Relaxed structures from a DFT study of these cases:
- an O vacancy with added S near the interface of amorphous SiO2 on amorphous InGaZnO4
- an O vacancy near the interface of amorphous SiO2 on amorphous InGaZnO4

They can include metastable forms and reference structures, such as a clean host or a free molecule. Learned potentials proposed many of the starting structures, and made any amorphous part.

A periodic cell (Ga20In20O149SSi35Zn20, charge +2), relaxed in HSE06:
245
Lattice="11 0 0 0 11 0 0 0 26.3236" pbc="T T T"
Si 9.324 10.091 0.118
O 4.634 10.266 0.235
O 7.659 10.045 0.253
O 6.66 1.855 0.374
Zn 0.445 5.729 0.462
O 1.581 7.391 0.517
O 9.867 0.556 0.592
Zn 8.709 2.146 0.561
O 1.917 2.388 0.65
O 4.557 3.67 0.576
Ga 6.211 0.128 0.745
O 1.882 10.296 0.718
In 5.384 5.757 0.915
O 9.544 5.983 0.916
O 6.67 7.433 1.091
O 10.036 9.007 1.096
In 0.802 0.826 1.581
In 8.669 7.537 1.815
Zn 2.844 3.688 1.909
Ga 0.93 8.644 1.875
O 9.009 3.247 2.103
O 1.022 4.72 2.132
O 4.311 5.475 2.65
O 6.084 10.936 2.569
Zn 4.597 9.455 2.729
Ga 10.624 3.667 2.817
O 2.609 8.521 2.826
O 6.028 2.995 3.117
O 10.893 7.473 3.067
O 0.581 10.25 3.114
O 0.319 2.009 3.198
O 3.52 10.968 3.23
Zn 7.851 2.645 3.486
O 8.203 8.653 3.489
In 4.819 1.455 3.641
O 3.184 2.83 3.594
Zn 3.559 7.014 3.617
Ga 5.525 4.625 3.788
O 7.039 5.692 3.83
Zn 0.797 5.917 3.809
Zn 7.549 10.434 3.755
Ga 2.206 10.03 4.054
O 5.048 8.196 4.187
O 8.541 0.994 4.306
O 10.323 4.592 4.45
Zn 6.817 7.537 4.572
In 10.658 0.666 4.685
In 9.91 8.261 4.742
O 2.371 6.186 4.918
Ga 2.627 2.212 5.225
O 1.726 0.59 5.348
In 8.405 5.181 5.378
O 6.439 10.202 5.449
O 7.358 3.374 5.541
O 4.799 4.638 5.482
O 2.598 9.078 5.616
O 4.367 1.665 5.723
O 8.402 7.211 5.783
O 10.39 9.919 5.796
O 0.116 7.069 6.083
Zn 4.783 8.939 6.051
O 10.306 1.985 6.324
O 1.938 3.609 6.287
Zn 10.963 3.812 6.252
Ga 3.176 5.057 6.282
In 8.223 1.712 6.407
Ga 1.864 7.559 6.39
Ga 5.703 3.698 6.805
S 7.247 10.49 6.832
O 6.028 7.731 7.074
O 9.51 4.864 7.216
In 2.073 10.541 7.235
O 2.999 6.504 7.399
Ga 4.606 0.96 7.521
O 4.217 10.132 7.535
O 6.123 2.041 7.599
Ga 10.172 6.576 7.604
O 6.7 4.982 7.734
Zn 10.483 9.477 7.69
Ga 7.532 8.444 7.816
O 4.04 4.039 7.919
O 2.839 1.372 7.971
O 1.43 8.639 8.049
O 9.282 8.065 8.269
Zn 10.52 1.699 8.391
O 8.591 2.282 8.44
O 0.384 0 8.465
Ga 2.488 3.078 8.465
Zn 5.566 6.526 8.514
Ga 7.996 4.063 8.686
O 0.653 3.268 8.818
O 0.465 6.105 8.834
Ga 6.739 1.537 9.412
In 2.298 7.044 9.393
O 6.962 9.068 9.512
O 5.043 0.71 9.582
O 4.314 7.683 9.575
In 4.848 9.63 9.66
Ga 10.841 4.645 9.753
Zn 4.873 4.118 9.938
O 9.008 4.963 9.926
O 6.678 3.333 9.958
Zn 0.998 9.78 10.151
O 3.196 3.008 10.26
O 6.258 6.1 10.489
O 3.487 5.578 10.577
O 7.687 0.716 10.733
O 2.915 10.162 10.709
In 8.361 9.681 10.919
O 10.307 10.409 10.853
In 3.214 1.136 11.072
O 1.404 8.038 11.098
Ga 7.934 5.84 11.254
O 9.784 2.537 11.448
O 0.566 4.979 11.394
Ga 4.754 6.741 11.393
Zn 2.4 4.276 11.542
O 8.975 7.283 11.678
Ga 10.604 0.932 11.898
In 7.758 2.587 11.867
O 1.317 1.599 12.001
O 4.768 8.497 12.105
O 5.721 2.392 12.279
In 0.166 6.921 12.38
O 7.606 4.594 12.57
Zn 10.557 3.863 12.673
In 2.742 8.908 12.806
O 7.59 9.504 12.825
O 3.632 1.107 13.127
O 4.584 5.701 13.095
O 9.946 0.048 13.434
O 2.217 6.849 13.39
Si 5.157 1.525 13.55
O 2.483 4.159 13.471
Zn 8.529 7.909 13.552
Ga 5.776 9.198 13.577
O 5.958 0.12 13.735
O 10.219 5.527 13.663
O 10.419 8.393 13.697
O 1.383 10.134 13.75
Zn 7.934 0.163 13.889
In 6.014 4.258 13.931
Si 3.135 5.608 13.924
In 1.928 2.065 14.028
O 8.248 2.082 14.02
O 10.872 2.673 14.158
Si 10.854 9.879 14.163
O 6.706 7.783 14.432
O 4.102 9.198 14.559
O 5.196 2.574 14.745
Si 9.484 2.542 14.998
Si 9.773 5.461 15.219
O 9.104 4.026 15.535
O 3.438 5.631 15.502
O 8.687 6.657 15.467
O 6.385 5.34 15.554
Si 7.043 6.76 15.668
O 10.367 10.016 15.715
O 2.143 2.005 15.986
O 0.076 5.672 16.125
Si 4.063 9.672 16.13
O 9.731 1.532 16.224
O 5.391 10.564 16.332
O 2.752 10.505 16.526
O 7.9 10.771 16.477
Si 9.512 10.995 16.674
Si 3.61 5.1 17.032
O 4.4 3.714 17.062
O 6.665 7.434 17.076
O 4.213 8.432 17.134
Si 2.479 0.989 17.159
Si 6.519 0.166 17.292
O 6.311 1.762 17.438
O 2.11 4.956 17.642
Si 0.593 5.506 17.635
Si 5.27 7.483 17.902
O 3.788 1.403 18.035
Si 4.959 2.514 17.961
O 4.491 6.081 17.975
O 1.26 0.925 18.211
O 9.931 10.74 18.196
O 0.55 6.986 18.289
O 10.593 4.533 18.46
O 6.486 10.507 18.77
Si 10.921 0.707 19.049
O 10.063 2.058 19.26
O 5.33 3.101 19.429
O 5.733 8.05 19.354
O 2.577 8.067 19.629
Si 10.32 3.569 19.724
Si 1.114 7.381 19.734
Si 5.849 9.575 19.922
O 4.318 9.932 20.325
O 3.095 4.087 20.408
O 0.289 0.057 20.469
O 0.137 8.427 20.48
O 9.065 4.096 20.63
O 1.255 6.042 20.617
O 0.624 3.515 20.667
Si 4.664 3.865 20.663
O 5.283 5.348 20.904
Si 3.31 8.801 20.875
Si 1.73 4.583 21.08
Si 0.603 9.737 21.319
O 6.667 9.718 21.302
O 2.164 9.566 21.719
O 4.027 7.642 21.774
O 4.858 2.995 22.015
Si 4.991 6.389 22.099
Si 8.751 3.958 22.203
O 7.436 3.084 22.497
O 6.431 6.974 22.513
O 1.885 4.661 22.682
O 10.812 9.833 22.706
O 6.027 0.835 22.829
Si 6.721 10.38 22.787
O 10.057 3.354 22.937
O 8.538 5.414 22.948
O 8.869 8.072 22.886
Si 6.028 2.43 22.958
O 8.305 10.645 23.05
Si 7.859 6.87 23.211
O 4.333 5.522 23.337
Si 9.409 9.529 23.378
Si 2.889 4.989 23.876
O 6.096 9.459 23.949
O 5.696 2.843 24.499
Si 10.501 3.349 24.486
O 0.668 2.245 24.701
O 2.333 6.255 24.743
O 2.905 3.615 24.772
O 7.619 6.87 24.83
O 9.679 9.588 24.969
O 2.926 0.837 25.147
O 10.837 4.822 25.109
O 2.86 9.009 25.084
O 9.083 3.069 25.275
Si 2.159 2.288 25.356
In 8.661 5.172 25.603
In 6.205 8.357 25.602
Si 2.764 7.493 25.692
Si 3.076 10.399 25.928
Si 5.852 3.167 26.064
O 4.329 7.205 26.137
O 6.8 4.496 26.284

A periodic cell (Ga20In20O149SSi35Zn20, charge +1, net moment 1 μB), relaxed in HSE06:
245
Lattice="11 0 0 0 11 0 0 0 26.3236" pbc="T T T"
Si 9.304 10.098 0.068
O 7.612 9.974 0.183
O 4.665 10.298 0.17
O 9.749 0.563 0.4
O 6.69 1.898 0.381
Zn 8.814 2.154 0.534
Zn 0.456 5.788 0.534
O 1.554 7.474 0.527
O 4.631 3.773 0.561
Ga 6.25 0.163 0.701
O 2.118 2.508 0.712
O 2.01 10.429 0.82
In 5.402 5.8 0.92
O 9.556 6.032 0.966
O 6.687 7.437 1.113
O 10.022 9.069 1.13
In 8.681 7.606 1.831
Zn 2.991 3.874 1.949
Ga 0.902 8.774 1.867
O 9.047 3.236 2.114
In 1.825 1.037 2.188
O 1.042 4.748 2.187
O 6.033 10.845 2.474
Zn 4.528 9.464 2.561
O 4.305 5.437 2.677
Ga 10.655 3.644 2.84
O 2.64 8.498 2.815
O 10.914 7.523 3.094
O 5.973 2.864 3.179
O 0.674 10.279 3.164
O 3.45 10.971 3.295
O 0.414 2.057 3.363
O 3.104 2.544 3.414
Zn 7.838 2.548 3.393
O 8.174 8.61 3.572
Zn 3.61 7.034 3.7
Ga 5.524 4.521 3.796
Zn 0.785 5.938 3.844
Zn 7.405 10.364 3.811
O 7.005 5.631 3.869
In 4.991 1.223 3.975
O 5.063 8.316 4.134
Ga 2.213 9.878 4.138
O 8.533 0.914 4.231
O 10.26 4.613 4.444
Zn 6.739 7.465 4.51
In 10.61 0.601 4.662
In 9.923 8.204 4.783
O 2.382 6.186 4.943
Ga 2.498 2.204 5.136
O 6.165 10.939 5.242
O 1.693 0.551 5.405
In 8.345 5.081 5.404
O 4.737 4.613 5.455
O 7.267 3.288 5.568
O 2.579 9.038 5.691
O 8.348 7.183 5.828
O 10.334 9.869 5.819
O 4.197 1.874 5.863
Zn 5.098 9.361 5.917
O 1.793 3.598 6.145
O 0.162 7.013 6.115
Zn 10.826 3.668 6.182
In 7.922 1.42 6.293
O 10.097 1.879 6.289
Ga 3.098 4.951 6.269
Ga 1.92 7.516 6.467
Ga 5.618 3.591 6.759
O 5.994 7.818 6.852
O 9.46 4.814 7.208
In 2.023 10.481 7.263
O 3.133 6.428 7.41
Ga 7.678 8.117 7.444
O 4.236 10.164 7.511
Ga 4.51 0.995 7.585
O 6.097 1.93 7.574
Ga 10.289 6.448 7.647
O 6.555 4.959 7.704
Zn 10.159 9.594 7.759
S 7.887 10.382 7.838
O 3.927 3.945 7.875
Zn 5.169 6.55 8.062
O 1.527 8.547 8.139
O 2.773 1.269 8.188
Zn 10.393 1.619 8.291
O 9.303 7.841 8.299
O 8.497 2.262 8.385
O 0.346 10.932 8.45
Ga 2.448 3.01 8.579
Ga 7.938 4.053 8.624
O 0.607 3.132 8.841
O 0.579 5.908 8.826
Ga 6.84 1.463 9.365
In 2.312 6.992 9.447
O 4.369 7.639 9.524
O 6.949 8.982 9.474
O 5.088 0.674 9.634
In 4.801 9.61 9.606
Ga 10.819 4.507 9.79
O 6.683 3.272 9.935
O 8.996 4.907 9.893
Zn 4.951 4.175 9.988
Zn 1.001 9.711 10.085
O 3.249 3.022 10.316
O 3.486 5.587 10.611
O 6.259 5.969 10.585
O 2.915 10.119 10.709
O 7.698 0.703 10.814
O 10.334 10.367 10.846
In 8.382 9.683 10.868
In 3.248 1.103 11.042
O 1.401 8.005 11.117
Ga 7.957 5.787 11.254
O 9.82 2.526 11.427
O 0.565 4.932 11.407
Ga 4.801 6.718 11.392
Zn 2.416 4.27 11.576
O 9.006 7.228 11.677
In 7.778 2.595 11.832
Ga 10.634 0.91 11.859
O 1.348 1.563 11.991
O 4.773 8.466 12.095
O 5.753 2.457 12.342
In 0.167 6.887 12.387
O 7.701 4.559 12.612
Zn 10.549 3.84 12.699
In 2.743 8.883 12.787
O 7.591 9.462 12.764
O 3.664 1.102 13.109
O 4.597 5.675 13.12
O 9.969 0.028 13.404
O 2.228 6.831 13.402
O 2.493 4.145 13.502
Zn 8.535 7.889 13.523
Si 5.178 1.52 13.564
Ga 5.789 9.184 13.552
O 5.985 0.109 13.695
O 10.257 5.505 13.692
O 10.421 8.375 13.696
Zn 7.961 0.156 13.76
O 1.398 10.106 13.761
In 6.038 4.216 13.919
Si 3.151 5.596 13.942
In 1.948 2.039 14.014
O 8.27 2.058 14.014
O 10.89 2.641 14.164
Si 10.863 9.861 14.153
O 6.734 7.792 14.439
O 4.122 9.2 14.543
O 5.205 2.536 14.787
Si 9.497 2.515 14.998
Si 9.786 5.437 15.236
O 9.12 3.998 15.543
O 6.386 5.333 15.53
O 3.434 5.644 15.526
O 8.699 6.631 15.477
Si 7.056 6.746 15.661
O 10.368 10.006 15.703
O 2.152 1.989 15.978
Si 4.089 9.675 16.113
O 9.743 1.517 16.235
O 0.081 5.651 16.152
O 5.407 10.582 16.314
O 2.773 10.497 16.523
O 7.915 10.751 16.515
Si 9.523 10.979 16.676
Si 3.618 5.109 17.049
O 4.412 3.726 17.074
O 6.684 7.407 17.079
O 4.248 8.437 17.12
Si 2.501 0.982 17.153
Si 6.53 0.175 17.287
O 6.333 1.774 17.432
O 2.124 4.957 17.672
Si 0.604 5.498 17.659
Si 5.29 7.487 17.902
O 3.812 1.402 18.022
Si 4.978 2.517 17.957
O 4.497 6.094 17.991
O 1.294 0.918 18.22
O 9.969 10.725 18.194
O 0.55 6.985 18.3
O 10.613 4.522 18.489
O 6.469 10.528 18.768
Si 10.952 0.692 19.051
O 10.099 2.046 19.276
O 5.348 3.094 19.43
O 5.749 8.068 19.35
O 2.577 8.089 19.622
Si 1.127 7.378 19.74
Si 10.352 3.554 19.752
Si 5.853 9.593 19.924
O 4.321 9.941 20.333
O 3.118 4.045 20.447
O 0.311 0.036 20.47
O 0.147 8.406 20.508
O 1.3 6.029 20.6
O 0.655 3.507 20.695
Si 4.694 3.853 20.674
O 9.102 4.08 20.659
O 5.284 5.35 20.89
Si 3.314 8.807 20.876
Si 1.76 4.579 21.104
Si 0.609 9.724 21.339
O 6.684 9.759 21.29
O 2.171 9.558 21.736
O 4.035 7.641 21.756
O 4.934 2.998 22.023
Si 5.005 6.396 22.085
Si 8.804 3.952 22.239
O 7.516 3.035 22.516
O 6.452 6.974 22.465
O 1.908 4.713 22.702
O 10.811 9.832 22.719
O 8.885 8.043 22.817
Si 6.726 10.371 22.8
O 6.055 0.836 22.887
Si 6.088 2.433 22.985
O 10.136 3.409 22.973
O 8.535 5.407 22.957
O 8.309 10.605 23.096
Si 7.862 6.868 23.192
O 4.361 5.551 23.339
Si 9.413 9.476 23.386
Si 2.917 5.039 23.899
O 6.061 9.409 23.898
O 5.757 2.902 24.506
Si 10.548 3.437 24.536
O 0.708 2.346 24.803
O 2.953 3.669 24.783
O 2.374 6.313 24.761
O 7.617 6.903 24.809
O 9.657 9.411 24.974
O 2.945 0.899 25.146
O 10.881 4.92 25.142
O 2.811 9.073 25.102
O 9.11 3.181 25.283
Si 2.21 2.355 25.417
In 8.697 5.253 25.628
In 6.231 8.407 25.619
Si 2.756 7.559 25.721
Si 3.092 10.462 25.925
Si 5.926 3.224 26.073
O 4.315 7.288 26.203
O 6.864 4.551 26.311

A periodic cell (Ga20In20O149SSi35Zn20), relaxed in HSE06:
245
Lattice="11 0 0 0 11 0 0 0 26.3236" pbc="T T T"
O 4.751 10.334 0.002
Si 9.321 10.091 0.05
O 7.63 9.99 0.153
O 9.78 0.565 0.321
O 6.718 1.913 0.39
Zn 8.849 2.149 0.506
Zn 0.457 5.82 0.543
O 1.568 7.504 0.521
O 4.647 3.784 0.555
Ga 6.268 0.172 0.695
O 2.159 2.512 0.7
O 2.121 10.456 0.806
In 5.415 5.82 0.941
O 9.557 6.077 0.964
O 6.684 7.466 1.091
O 10.023 9.083 1.135
In 8.66 7.632 1.852
Ga 0.928 8.755 1.903
Zn 3.009 3.881 1.955
O 9.069 3.245 2.075
In 1.898 1.027 2.181
O 1.063 4.754 2.155
O 6.036 10.815 2.452
O 4.301 5.424 2.671
Zn 4.608 9.431 2.727
Ga 10.687 3.632 2.804
O 2.688 8.492 2.846
O 10.94 7.531 3.084
O 0.725 10.28 3.138
O 5.967 2.852 3.17
O 0.426 2.029 3.284
Zn 7.836 2.546 3.326
O 3.486 10.959 3.333
O 3.123 2.53 3.413
O 8.168 8.63 3.585
Zn 3.645 7.012 3.73
Ga 5.546 4.521 3.796
O 7.003 5.641 3.803
Zn 0.798 5.942 3.835
Zn 7.412 10.374 3.835
In 5.001 1.23 4.024
O 8.538 0.943 4.2
O 5.111 8.239 4.239
Ga 2.231 9.88 4.163
O 10.302 4.606 4.39
In 10.629 0.622 4.624
Zn 6.819 7.443 4.688
In 9.916 8.198 4.781
O 2.376 6.208 4.938
Ga 2.516 2.208 5.144
O 6.124 10.895 5.214
In 8.387 5.044 5.318
O 1.704 0.561 5.417
O 4.748 4.627 5.445
O 7.258 3.311 5.542
O 2.608 9.062 5.723
O 8.477 7.046 5.758
O 10.357 9.896 5.756
O 4.184 1.849 5.919
O 1.775 3.634 6.037
Zn 5.126 9.345 5.987
O 0.18 7.071 6.124
O 10.161 1.934 6.233
Zn 10.851 3.738 6.174
Ga 3.082 4.965 6.243
In 8.006 1.512 6.273
Ga 1.917 7.551 6.492
Ga 5.58 3.605 6.798
O 6.099 7.845 6.962
O 9.472 4.822 7.205
In 2.079 10.527 7.291
O 3.118 6.45 7.403
O 6.114 1.982 7.605
Ga 10.131 6.551 7.558
O 4.259 10.166 7.572
Ga 4.572 0.989 7.685
Zn 10.095 9.741 7.682
O 3.862 3.982 7.773
O 6.53 4.939 7.752
S 7.91 10.623 7.807
Zn 5.163 6.468 8.048
Ga 7.462 8.392 8.026
Zn 10.483 1.712 8.248
O 1.573 8.616 8.186
O 9.254 7.996 8.274
O 2.838 1.293 8.365
O 8.603 2.32 8.36
O 0.368 10.996 8.417
Ga 7.934 4.047 8.625
Ga 2.538 3.081 8.654
O 0.455 6.063 8.788
O 0.691 3.229 8.859
Ga 7 1.323 9.34
In 2.269 7.006 9.436
O 4.384 7.569 9.521
O 5.174 0.622 9.672
Ga 10.792 4.622 9.709
In 4.846 9.548 9.72
O 6.882 8.746 9.771
O 8.954 4.962 9.89
O 6.843 3.133 9.972
Zn 0.974 9.667 10.009
O 3.357 3.077 10.399
Zn 5.183 3.874 10.605
O 3.256 5.71 10.741
O 2.92 10.078 10.72
O 6.14 5.703 10.763
O 10.32 10.301 10.814
O 7.743 0.619 10.916
In 3.194 1.079 10.941
In 8.382 9.568 10.946
O 1.355 8.031 11.143
Ga 7.92 5.745 11.295
Ga 4.713 6.698 11.344
O 9.819 2.495 11.412
O 0.482 4.949 11.38
Zn 2.326 4.28 11.588
O 8.929 7.215 11.724
Ga 10.605 0.862 11.787
O 1.318 1.535 11.92
In 7.805 2.536 11.851
O 4.756 8.441 12.086
O 5.7 2.567 12.277
In 0.161 6.881 12.393
Zn 10.496 3.837 12.662
O 7.75 4.509 12.669
In 2.708 8.88 12.747
O 7.589 9.429 12.874
O 3.625 1.164 13.03
O 4.561 5.627 13.147
O 9.961 0.026 13.372
O 2.199 6.838 13.44
Si 5.133 1.562 13.484
O 2.415 4.143 13.518
Ga 5.772 9.172 13.535
O 5.941 0.152 13.561
Zn 8.523 7.846 13.595
Zn 7.931 0.154 13.735
O 10.255 5.5 13.699
O 10.412 8.375 13.696
O 1.392 10.12 13.764
Si 3.11 5.581 13.948
In 1.9 2.015 13.957
O 8.243 2.038 14.04
In 6.048 4.25 13.95
O 10.862 2.648 14.146
Si 10.852 9.868 14.131
O 6.663 7.746 14.473
O 4.112 9.22 14.516
O 5.212 2.538 14.736
Si 9.485 2.512 14.995
Si 9.778 5.427 15.235
O 9.108 3.993 15.549
O 3.403 5.637 15.536
O 8.683 6.625 15.468
O 6.39 5.301 15.604
Si 7.037 6.729 15.691
O 10.359 10.017 15.685
O 2.155 1.956 15.925
Si 4.094 9.68 16.084
O 9.747 1.526 16.239
O 0.065 5.649 16.161
O 5.407 10.605 16.259
O 2.774 10.476 16.528
O 7.911 10.761 16.5
Si 9.518 10.985 16.662
Si 2.494 0.974 17.12
O 4.404 3.73 17.074
Si 3.602 5.11 17.051
O 6.704 7.386 17.122
O 4.285 8.447 17.092
Si 6.519 0.186 17.253
O 6.323 1.782 17.414
O 2.112 4.943 17.686
Si 0.596 5.495 17.662
Si 4.966 2.516 17.948
Si 5.29 7.488 17.907
O 3.8 1.402 17.997
O 4.473 6.106 17.992
O 1.284 0.925 18.188
O 9.961 10.726 18.182
O 0.555 6.988 18.293
O 10.6 4.527 18.495
O 6.443 10.526 18.727
Si 10.952 0.69 19.033
O 10.104 2.043 19.275
O 5.338 3.075 19.427
O 5.731 8.077 19.357
O 2.584 8.111 19.603
Si 1.144 7.38 19.728
Si 10.347 3.553 19.754
Si 5.851 9.609 19.908
O 4.325 9.96 20.336
O 0.321 0.026 20.446
O 3.114 4.002 20.461
O 0.157 8.395 20.505
O 1.339 6.028 20.575
O 0.65 3.516 20.695
Si 4.695 3.836 20.677
O 9.095 4.073 20.657
O 5.263 5.344 20.866
Si 3.321 8.817 20.866
Si 1.766 4.577 21.105
O 6.712 9.8 21.25
Si 0.614 9.72 21.329
O 4.037 7.645 21.735
O 2.176 9.561 21.726
O 4.959 2.994 22.026
Si 5.007 6.398 22.062
Si 8.812 3.96 22.243
O 6.464 6.965 22.412
O 7.537 3.024 22.521
O 1.908 4.736 22.699
O 10.816 9.83 22.705
O 8.886 8.042 22.794
Si 6.749 10.371 22.779
O 6.071 0.833 22.901
O 8.532 5.415 22.94
Si 6.109 2.431 22.999
O 10.154 3.436 22.968
O 8.33 10.608 23.083
Si 7.854 6.876 23.179
O 4.365 5.563 23.321
Si 9.421 9.466 23.379
O 6.097 9.36 23.83
Si 2.921 5.064 23.896
O 5.784 2.911 24.513
Si 10.56 3.476 24.537
O 2.38 6.343 24.745
O 0.721 2.388 24.803
O 2.968 3.695 24.772
O 7.597 6.91 24.788
O 9.67 9.38 24.962
O 2.953 0.925 25.092
O 10.885 4.961 25.136
O 2.829 9.09 25.072
O 9.119 3.216 25.273
Si 2.229 2.375 25.407
In 8.698 5.287 25.639
In 6.207 8.449 25.615
Si 2.767 7.587 25.714
Si 3.148 10.49 25.875
Si 5.949 3.237 26.085
O 4.319 7.298 26.193
O 6.877 4.57 26.32

A periodic cell (Ga20In20O149SSi35Zn20, charge +5, net moment 1 μB), relaxed in HSE06:
245
Lattice="11 0 0 0 11 0 0 0 26.3236" pbc="T T T"
Si 9.304 10.108 0.058
O 6.57 1.86 0.334
Zn 0.503 5.702 0.259
O 7.65 10.052 0.279
O 9.794 0.601 0.519
Zn 8.592 2.17 0.48
O 1.674 7.339 0.545
O 4.444 10.342 0.464
O 1.859 2.422 0.551
O 4.503 3.728 0.591
Ga 6.157 0.116 0.662
O 1.709 10.29 0.758
In 5.42 5.783 0.912
O 9.634 5.994 0.86
O 6.792 7.401 1.036
O 10.091 9.093 1.072
In 0.684 0.952 1.387
Ga 0.935 8.605 1.734
Zn 2.812 3.681 1.805
In 8.764 7.537 1.799
O 9.033 3.291 1.989
O 1.064 4.747 1.983
O 6.047 0.104 2.535
Zn 4.376 9.731 2.553
Ga 10.639 3.756 2.678
O 4.47 5.726 2.714
O 2.47 8.735 2.865
O 6.046 3.216 3.038
O 10.844 7.52 2.953
O 0.312 2.045 3.054
O 3.315 0.203 3.215
In 4.776 1.665 3.436
Zn 7.872 2.872 3.419
O 8.303 8.843 3.415
Zn 3.602 7.262 3.505
Zn 7.638 10.647 3.513
O 3.155 3.04 3.592
Zn 0.859 6 3.562
Ga 5.7 4.846 3.794
O 7.211 5.954 3.774
O 0.265 10.14 3.859
O 5.079 8.516 4.064
Ga 2.137 10.201 4.21
O 8.532 1.19 4.333
O 10.415 4.729 4.306
Zn 6.847 7.782 4.349
In 10.039 8.528 4.632
In 10.705 0.955 4.718
O 2.337 6.396 4.727
Ga 2.726 2.278 5.226
O 7.481 3.722 5.316
In 8.564 5.474 5.371
O 1.716 0.758 5.484
O 4.476 1.704 5.534
O 4.9 4.854 5.48
O 6.936 10.265 5.568
O 2.684 9.243 5.716
O 8.319 7.526 5.846
Ga 3.152 5.258 5.911
Zn 4.747 9.012 5.926
O 9.401 10.195 6.04
Zn 0.164 4.061 6.084
O 0.142 7.468 6.078
O 10.325 2.298 6.24
In 8.243 2.111 6.303
O 2.115 3.76 6.262
Ga 1.901 7.788 6.483
S 8.015 10.368 6.596
Ga 5.859 4.01 6.82
O 9.809 5.089 7.072
O 5.853 7.784 7.085
Ga 4.864 1.162 7.315
O 6.354 2.259 7.285
O 3.014 6.534 7.252
O 4.447 10.34 7.319
Ga 10.371 6.755 7.627
In 2.276 10.732 7.614
O 7.065 5.109 7.689
Ga 7.566 7.997 7.714
O 3.175 1.674 7.924
O 4.393 4.372 8.115
O 0.364 0.201 8.158
Zn 10.75 1.95 8.23
Zn 4.828 6.506 8.163
O 1.539 8.736 8.171
O 9.327 8.067 8.343
O 8.721 2.28 8.416
Ga 2.763 3.346 8.531
Zn 10.668 9.52 8.716
O 0.889 3.451 8.836
Ga 8.072 4.064 8.794
O 0.54 6.307 8.968
In 5.056 9.6 9.241
O 5.602 0.689 9.254
O 7.073 8.99 9.295
Ga 7.27 1.43 9.499
O 4.317 7.751 9.604
In 2.236 7.358 9.667
Ga 10.945 4.76 9.774
O 6.892 3.209 10.021
Zn 5.176 4.234 10.041
O 9.086 5 9.966
O 3.141 10.502 9.95
O 3.486 3.122 10.321
O 10.324 10.028 10.579
O 3.252 5.791 10.664
O 6.125 5.898 10.666
In 3.983 1.18 10.806
O 8.155 0.556 10.853
In 8.367 9.27 10.931
Zn 1.443 10.187 11.021
Ga 7.869 5.712 11.335
O 0.605 4.969 11.445
O 9.775 2.56 11.469
Ga 4.65 6.725 11.475
O 1.543 8.263 11.493
Ga 10.21 0.745 11.565
Zn 2.505 4.281 11.594
O 8.868 7.199 11.708
O 1.076 0.923 11.789
O 5.764 1.724 11.995
In 7.768 2.543 12.06
O 4.567 8.348 12.371
In 0.177 6.806 12.474
O 7.444 4.503 12.667
Zn 10.763 3.722 12.755
O 7.434 9.301 12.787
O 3.595 0.862 12.898
O 4.412 5.535 13.139
O 9.802 10.798 13.188
Si 5.101 1.262 13.45
In 2.676 8.588 13.408
O 2.31 3.978 13.473
O 10.143 5.389 13.648
Zn 8.459 7.777 13.649
O 2.027 6.631 13.65
O 10.366 8.254 13.708
Ga 5.697 9.018 13.736
In 1.717 1.337 13.85
Zn 7.844 10.973 13.8
O 1.267 10.077 13.943
O 5.859 10.91 13.938
O 8.216 1.87 14.037
Si 2.989 5.352 14.027
O 10.859 2.387 14.14
In 5.893 4.332 14.112
Si 10.677 9.779 14.129
O 5.204 2.494 14.431
O 6.702 7.676 14.603
O 4.075 9.004 14.861
Si 9.469 2.364 14.996
Si 9.77 5.311 15.229
O 9.1 3.864 15.474
O 8.703 6.52 15.535
O 3.459 5.454 15.554
O 10.072 9.92 15.614
O 2.376 1.617 15.703
O 6.4 5.251 15.759
Si 7.082 6.667 15.854
O 0.102 5.502 16.092
O 9.647 1.403 16.257
Si 4.021 9.507 16.434
O 5.29 10.467 16.552
O 7.795 10.651 16.661
Si 9.391 10.88 16.73
O 2.652 10.254 16.789
O 4.373 3.562 17.028
Si 2.455 0.858 17.102
Si 3.619 4.97 17.108
O 6.722 7.327 17.265
O 4.235 8.259 17.392
Si 6.446 0.065 17.482
O 6.247 1.663 17.568
Si 0.576 5.395 17.633
O 2.11 4.887 17.692
O 1.129 1.071 17.984
Si 4.875 2.409 18.026
O 3.689 1.318 18.058
O 4.557 5.89 18.064
Si 5.323 7.307 18.103
O 9.987 10.599 18.18
O 0.464 6.884 18.26
O 10.576 4.391 18.409
Si 10.939 0.661 18.967
O 6.431 10.408 18.957
O 10.001 1.937 19.27
O 5.185 3.064 19.47
O 5.758 7.903 19.551
Si 10.279 3.457 19.692
Si 0.954 7.316 19.729
O 2.456 7.922 19.675
Si 5.761 9.458 20.07
O 0.492 0.018 20.326
O 4.2 9.789 20.341
O 3.023 4.24 20.428
O 0.005 8.426 20.421
O 8.987 3.997 20.529
O 0.581 3.435 20.653
Si 4.566 3.885 20.687
O 0.985 5.994 20.651
Si 3.185 8.674 20.909
O 5.311 5.31 20.953
Si 1.604 4.582 21.086
Si 0.541 9.716 21.254
O 6.492 9.649 21.492
O 3.93 7.548 21.821
O 2.045 9.414 21.78
O 4.699 2.999 22.037
Si 8.654 3.934 22.095
Si 4.957 6.352 22.129
O 7.309 3.124 22.454
O 6.347 7.008 22.623
O 10.655 9.969 22.569
O 1.788 4.667 22.693
O 8.511 5.437 22.739
O 8.795 8.12 22.818
O 5.903 0.876 22.867
Si 5.912 2.472 22.945
O 9.944 3.308 22.852
Si 6.585 10.425 22.904
Si 7.861 6.853 23.117
O 8.171 10.676 23.151
Si 9.323 9.575 23.321
O 4.299 5.472 23.357
Si 2.846 4.956 23.845
O 5.951 9.633 24.176
Si 10.427 3.321 24.378
O 5.609 2.905 24.491
O 0.593 2.211 24.621
O 2.874 3.565 24.713
O 2.324 6.204 24.785
O 7.718 6.815 24.761
O 9.653 9.57 24.923
O 10.795 4.793 24.993
O 2.816 0.784 25.148
O 2.819 9.004 25.147
O 9.026 3.071 25.212
Si 2.087 2.267 25.255
In 6.333 8.24 25.522
In 8.663 5.148 25.613
Si 2.822 7.459 25.678
Si 5.782 3.201 26.047
Si 2.968 10.392 25.978
O 4.392 7.21 26.093
O 6.782 4.487 26.294
